First-principles data

According to r2SCAN+rVV10, Sn(iPr)(NMe2)3 adsorbed on α-cristobalite SiO2(101) with 4.9 single silanols per nm² (coverage 0.61 × 10¹⁴ cm⁻², molecular state) (remark: at best metastable, as a reacted form is lower in r2SCAN+rVV10) has a minimum H-bond length, surface O-H···N (H···acceptor distance) of 1.43 Å, a largest Δr(Sn–N) upon adsorption of 0.066 Å and a largest Δr(C–N) upon adsorption of 0.023 Å. At the r2SCAN+rVV10 level, aniline adsorbed on 4H-SiC(0001), with one OH on each top Si atom (coverage 1.02 × 10¹⁴ cm⁻², molecular state) (remark: an idealized termination) shows a minimum H-bond length, surface O-H···N (H···acceptor distance) of 1.81 Å and a largest Δr(C–N) upon adsorption of 0.010 Å. At the r2SCAN+rVV10 level, H2O adsorbed on hydroxylated wurtzite ZnO(10-10), with 3.0 terminal OH, 3.0 bridging OH and 3.0 H2O per nm² (coverage 0.75 × 10¹⁴ cm⁻², molecular state) shows a shortest H-bond distance r(H···O), surface-donated of 1.61 Å and a largest Δr(O–H) upon adsorption of 0.040 Å. At the r2SCAN+rVV10 level, EtOH adsorbed on Ge(100)-(2×1), with one Cl on each dimer atom (coverage 0.78 per nm², intact) shows a shortest H···Cl hydrogen-bond distance (adsorbate O-H donor) of 2.54 Å, a largest Δr(C–O) upon adsorption of 0.018 Å and a largest Δr(C–H) upon adsorption of -0.010 Å.